Calculated properties

crystal  space group  case  functional  result
Zr5AlC2  P-6m2  Sn substituting for Al, 1 in 4  r²SCAN  lattice parameter a 3.311 Å; unit-cell parameter c 15.33 Å; average nearest-neighbor distance at the 12-coordinate dopant site 3.199 Å; relative variation of the volume per atom 0.478 %
rutile GeO2  -  Bi on the Ge site (Bi_{Ge}), sublattice concentration 1/8  r²SCAN  lattice parameter a 4.520 Å; unit-cell parameter c 2.960 Å; average nearest-neighbor distance at the 6-coordinate dopant site 2.131 Å; relative variation of the volume per atom 7.850 %
ScGe  No. 141  -  r²SCAN  lattice parameter a 3.887 Å; unit-cell parameter c 20.20 Å; density 5.119 g/cm3; average nearest-neighbor distance ⟨d_NN⟩ 2.708 Å; separation of the closest pair of atoms 2.653 Å
TaIrO4  C2/m  -  HSE06  lattice parameter a 12.46 Å; lattice constant b 3.978 Å; unit-cell parameter c 6.675 Å; density 9.233 g/cm3; average nearest-neighbor distance ⟨d_NN⟩ 1.914 Å; ∠(a, c) of the conventional cell 108.2 deg